DFT results

Task: estimate the r²SCAN result for hexagonal Lu<sub>2</sub>Ni<sub>2</sub>Te in P-6m2, no. 187.
Answer: bulk modulus 88 GPa

Task: estimate the optB88-vdW result for tetragonal Ag<sub>2</sub>Zn in I4/mmm, no. 139 ((100) biaxial strain, ε = +2.4%) (remark: doubtful: the differences between the cells may be largely numerical noise or rounding).
Answer: lowest q = 0 optical phonon frequency ν<sub>opt</sub> (minus sign if imaginary) 69.13 cm-1